DFT results

[PBEsol ΔSCF on r2SCAN+rVV10 geometries] uncovered (110) face of tungsten, surface W atom (bonded to H and 10 W; level with the adsorbate-free surface's top heavy atom; one of 2 alike) beside the adsorbed product of the step N2H4 → NHNH2* + H* (N2H4 dissociates at a bond to H), at a coverage of 0.88/nm² (remark: its lab check passed, but had no case like this; the product may have lower forms): W 4f7/2 binding energy (referenced to the Fermi level, calibrated to one measured line) = 31.17 eV, XPS chemical shift of W 4f7/2 from the substrate component = -0.22 eV
[LAK on r2SCAN geometries] a-InZnO (In:Zn = 2:1), In atom (bonded to 5 O; 2.48 Å from the defect) at an O vacancy (charge +2; the missing O was bonded to 3 In and 1 Zn; nearest metals In at 2.3 Å, In at 2.5 Å, In at 2.6 Å, In at 2.8 Å and Zn at 2.9 Å) (remark: such values missed their lab check, which had only other elements; a learned potential made the glass; includes a lasting rearrangement of the glass): quadrupole coupling constant C_Q of ¹¹⁵In = -186 MHz
[harmonic transition-state theory on r2SCAN+rVV10//rev-vdW-DF2] the reaction Rh(CH2CHCH2)(CO)2* → Rh(CH2CHCH)(CO)2* + H* on Si-terminated MnP-type RhSi(011) (axes b < a < c) precovered with 3.8 N(CH3)2 per nm², 1.58 nm² cell (remark: the same calculation in rev-vdW-DF2 missed its lab check on clean surfaces' barriers; may be too fast, as any rise to the separated fragments isn't counted): lg(k_fwd/s⁻¹) at 200 °C = -4.7, lg(k_fwd/s⁻¹) at 300 °C = -1.5, lg(k_fwd/s⁻¹) at 400 °C = 0.8, log10 of the probability of reaction per impinging gas molecule at 300 °C, provided the layer does not block it = -0.2
[r2SCAN molecular dynamics] germanium (100)-(2×1) whose dimers each carry one SH and one hydrogen, with all SH on one side of the row, recoil ejection of GeH from the surface, single trajectory, recoil energy 7.901 eV, whole GeH group kicked along the outward surface normal, 3 Ge–Ge bonds to the surface, group's Ge atom 2.34 Å below the topmost atom, 1.28 nm² cell, 0 K: local moment μ(GeH) (within atomic spheres, t = 126.38 fs) = 0.23 μ_B, local moment μ(GeH) (within atomic spheres, t = 156.99 fs) = 0.28 μ_B, local moment μ(GeH) (within atomic spheres, t = 190.96 fs) = 0.30 μ_B, local moment μ(GeH) (within atomic spheres, t = 228.43 fs) = 0.32 μ_B
[PBEsol at r2SCAN's lattice] zincblende GaAs, oxygen interstitial defect, charge -2, Td symmetry, local vibrational mode: the only one, 3-fold degenerate: harmonic wavenumber for a supercell of 64 lattice sites with single-k-point sampling = 387 1/cm
[DFT-r2SCAN] IrSi (iridium silicide) (Pnma), one P atom captured by the Ir monovacancy, P with 5 Ir neighbors, one Si vacates its site to form the antisite Si_Ir (remark: rough, from a coarse k-mesh): relaxation volume ΔV_rel = 4.2 Å^3
[HISS] rutile (TiO2), osmium replacing titanium, spin-polarized, total moment 2 μB at charge state +2 and 3 μB at charge state +1 (remark: depends on the cell's size; such values missed their lab check): Franck–Condon relaxation energy in charge state +2 after a vertical transition from charge state +1 = 0.91 eV, SHR in charge state +2, from the geometry of charge state +1 = 17, effective harmonic phonon energy of the q = +2 potential energy curve in the +2/+1 configuration coordinate diagram = 45 meV, Franck–Condon relaxation energy in charge state +1 after a vertical transition from charge state +2 = 1.00 eV, SHR in charge state +1, from the geometry of charge state +2 = 19, effective harmonic phonon energy of the q = +1 potential energy curve in the +2/+1 configuration coordinate diagram = 45 meV
[HSE06 on r2SCAN geometries] amorphous oxide with a metal composition of In:Ga:Zn = 10:1:1, H atom (neighbours Ga at 1.64 Å (which has 4 O), In at 2.14 Å (5 O); nearest O at 2.64 and 2.72 Å) at an O vacancy holding one H (charge +1; as H on metal; the missing O was bonded to 3 In and 1 Ga; nearest metals Ga at 1.8 Å, In at 2.2 Å, In at 2.5 Å, In at 2.8 Å and In at 3.6 Å) (remark: such values missed their lab check, which had only other elements; a learned potential made the glass; the structure isn't a minimum in HSE06): ²H NMR quadrupolar coupling parameter C_Q = 0.067 MHz, EFG tensor asymmetry = 0.12
[DD-RSH-CAM] alpha-quartz GeO2, gold replacing germanium: emission FWHM at 300 K for electron capture in charge state 0 = 0.68 eV
[DFT-r2SCAN] MgF2 (magnesium fluoride) (P42/mnm), rutile-type lattice, shear plane (010), shear direction [001], with relaxation of all other stresses: min. Mg-F distance at max. stress (neighbors defined at zero strain) = 1.89 Å, max. Mg-F interatomic distance at max. stress (zero-strain neighbor list) = 2.12 Å
[DFT-PBEsol] Co (Fm-3m), free-standing [111] nanowire (d = 0.47 nm), periodic cell containing 10 atoms (remark: partly reconstructed from the ideal cut): average relaxation-induced bond strain with respect to the ideal as-cut geometry = -3.3 %, maximum internuclear distance across the wire = 3.8 Å
[ωB97X-D3(BJ)] intermediate of the gas-phase protolysis Si(CH3)3(N(CH3)2) + HBr → SiBr(CH3)3 + HN(CH3)2, singlet spin state, no reacting bonds other than Si–N (old) and H–N (new): distance between the H and N atoms that become bonded in the reaction = 1.10 Å, MBO of the H–N bond that forms in the reaction = 0.67
[transition-state theory with Eckart tunneling on PBE0-D3(BJ)//ωB97X-D3(BJ)] gas-phase protolysis ScCp2Cl + HCOOH → Sc(HCOO)Cp2 + HCl (remark: the same calculation in ωB97M-V missed its lab check on rates; overstated, as the saddle lies below the reactants): log₁₀ of the rate coefficient in cm³ molecule⁻¹ s⁻¹ at 100 °C in the high-pressure limit = -12.6, log₁₀ of the rate coefficient in cm³ molecule⁻¹ s⁻¹ at 200 °C in the high-pressure limit = -13.2, log₁₀ of the rate coefficient in cm³ molecule⁻¹ s⁻¹ at 300 °C in the high-pressure limit = -13.5, log₁₀ of the rate coefficient in cm³ molecule⁻¹ s⁻¹ at 400 °C in the high-pressure limit = -13.8
[B3LYP-D4/C-PCM] second intermediate in the aqueous cleavage of the Si-F bond of Si(SiH3)3-F (a cluster model of silicon after a halogen's etch) by water, 4 further explicit waters, in pure water, associative path; at this point: adduct: Si-F bond distance (bond to the leaving group) = 2.006 Å, d(Si–O) of the new bond = 1.801 Å, angle θ between the newly formed bond and the bond to the leaving group (LG) = 175 degrees
[r2SCAN+rVV10 on rescaled rev-vdW-DF2 geometries] Ga_Ni defect at a site 5.2 Å under the (100) surface of ferromagnetically ordered Ni (remark: the same calculation in rev-vdW-DF2 missed its lab check on pure metals): incorporation energy of Ga in place of Ni (Ga supplied by gaseous GaH3 minus 3/2 H2, removed atom added to the ferromagnetic Ni crystal) = -2.54 eV
[HISS] interstitial O near the interface of SiO2 on the polar faces of 4H-SiC, depth 0.6 Å in the amorphous SiO2 from interface 2 with the C-face (000-1) 4H-SiC, bonds to 2 Si when charged 0, to 2 Si when charged -2 (remark: one site in one model; a metastable level in HSE06; includes a wider rearrangement of the stack; its rebonding leaves an atom further out short of a bond; the defect moves or rebonds away from this site; the same calculation in HSE06 missed its lab check): 0/-1 CTL referenced to the 4H-SiC VBM = 3.38 eV
[DFT-r2SCAN] ZnO (zinc oxide) (P63mc), decohesion between adjacent (0001) planes, w-structure, fracture between planes separated by 1.98 Å, exposing Zn on one side and O on the opposite side (remark: may depend on the slab's thickness): ideal work of separation (rigid, fully separated) = 4.475 J/m²
[RPBE at r2SCAN's lattice] wurtzite GaN, fluorine replacing nitrogen adjacent to indium replacing gallium, charge +2, Cs symmetry, atom: the defect's F, with 3 Ga and 1 In as neighbours: Einstein wavenumber ν̃_E in the stiffest direction with the remaining atoms held fixed (supercell of 72 sites, one k-point) = 300 1/cm
[r2SCAN+rVV10] amorphous Si2N2O surface bearing 1.7 NH2 groups, 3.4 OH groups and 3.4 NH groups per square nanometer, etch step (*NH)(*O)Si(OH)2 + H2O(g) + H2O(g) → (*O)Si(OH)3 + *NH2 + H2O(g) (H2O breaking the Si-N back bond, with a second H2O as the proton's relay; once the site has reacted with 1 H2O), at the silicon atom originally bound to oxygen at 1.62, 1.63 and 1.66 Å and to nitrogen at 1.71 Å, with the 1.71 Å bond being cleaved, 1.18 nm² slab model (remark: its edge-sharing tetrahedra may be unusually reactive; one patch of a glass that a learned potential made; one site of one small amorphous model; the surface is metastable, as it has a lower form): product Si-O bond length (new bond) = 1.62 Å, product N-H bond length (new bond) = 1.02 Å
[LAK on r2SCAN geometries] amorphous oxide with a metal composition of In:Ga:Zn = 5:1:3, O atom (bonded to 1 In, 1 Ga and 2 Zn; 2.69 Å from the defect) at an O vacancy holding one H (charge +1; as H on metal; the missing O was bonded to 2 In and 2 Zn; nearest metals Zn at 1.8 Å, In at 2.2 Å, In at 2.2 Å, Zn at 2.9 Å and Zn at 3.5 Å) (remark: such values missed their lab check; a learned potential made the glass): C_Q(¹⁷O) = 1.84 MHz
[LC-ωPBE-D3(BJ)/SMD//B3LYP-D4] Si-Si bond-breaking attack of HF2⁻(aq) on the Si(OH)3-SiH(SiH3)2 cluster model of silicon, plus 3 explicit H2O, etchant conc. 1 M, proceeding associatively (remark: this method missed its lab check; the change with temperature is unreliable): base-10 logarithm of the per-bond Eyring rate in s⁻¹ at 80 °C and an etchant concentration of 1 mol L⁻¹ = 1.1
[r2SCAN+rVV10//rev-vdW-DF2] bond scission in SiH2F* yielding SiHF* + H* on Si-terminated HfSi(210) (axes chosen so that b < c < a) (remark: not checked against measurements): ΔrE for separately adsorbed species = 0.18 eV
[r2SCAN on HSE06 geometries] monoclinic HfO2 (P21/c), carbon replacing oxygen adjacent to scandium replacing hafnium, charge 0, spin 1/2, on the O site with 3 Hf at a mean 2.08 Å, about C1 symmetry, nucleus: O with 4 Hf at 2.11 to 2.27 Å, 2.55 Å from the atom with the most spin (remark: in a test radical the isotropic part was over 25% off the all-electron value): ¹⁷O Fermi contact term = -15.6 MHz, electron–nuclear dipolar coupling constant T for ¹⁷O (A∥ = A_iso + 2T) = -4.46 MHz
[PBEsol on HSE06 geometries] low quartz (SiO2), hafnium replacing silicon adjacent to sulfur replacing oxygen, charge +3, spin 1/2, about C1 symmetry, nucleus: S with 1 O at 1.58 Å and 1 Si at 2.34 Å, part of the defect and with the most spin: atomic spin population (Voronoi partitioning) = 0.666 electrons